Crystal  Case  Method  Remark  Result
low-cristobalite SiO2(101) (single-silanol coverage: 4.9 nm⁻²)  band of the Si-O stretch of OH bonded to Si (mixed with the bend of OH bonded to Si; motion of the slab's own bonds; 5 modes per cell) at the reacting site before the step O-H* + Hf(OMe)4 → O-Hf(OMe)3* + MeOH, cell area 1.6 nm²  r2SCAN+rVV10  such values missed their lab check in r2SCAN+rVV10  harmonic wavenumber of the lowest mode in the band 889 cm^-1; harmonic wave number of the uppermost mode in the band 953 cm^-1; harmonic vibrational frequency for an electric field normal to the surface 926 cm^-1; harmonic wavenumber for an electric field parallel to the surface 908 cm^-1
wurtzite AlN with Sc on 8.33% of the cation sites  (0001) film at +2% biaxial strain, one quasi-random Al44Sc4N48 cell, lowest unconstrained path found for polarization reversal in 48 formula units  PBEsol  not checked against measurements  ferroelectric switching barrier 72.5 meV per formula unit
amorphous indium gallium zinc oxide with an atomic ratio of In:Ga:Zn = 5:1:6  O atom (bonded to 1 In and 3 Zn; 3.47 Å from the defect) at an O vacancy holding two H (charge +2; as one H on metal and a hydroxyl; the missing O was bonded to 2 In and 1 Ga; nearest metals Ga at 1.7 Å, In at 2.1 Å, Zn at 3.2 Å, In at 3.3 Å and Zn at 3.4 Å)  r²SCAN  such values missed their lab check; a learned potential made the glass  oxygen-17 quadrupolar coupling C_Q 2.79 MHz; asymmetry parameter η of the electric field gradient tensor 0.43
gas-to-solid reaction forming one MoSi2(s) from MoBr4(g) and 8 SiH2Cl2(g), with 4 SiCl4(g), 2 SiBr2(g) and 8 H2(g) as by-products  -  optB88-vdW//rev-vdW-DF2  this method missed its lab check, putting depositions too far uphill  ΔE_rxn (electronic) -0.62 eV; free energy change of the reaction at 200 °C, 1 bar of each gas -2.96 eV; free energy change of the reaction at 300 °C, 1 bar of each gas -3.36 eV; free energy change of the reaction at 400 °C, 1 bar of each gas -3.78 eV